Simulation summary

Q: What does rev-vdW-DF2 give for Cd₄ZnS₃Te₂ (#160) (remark: doubtful: it includes the strain energy of another functional's geometry)?
A: The energy of formation is -0.53 eV/atom.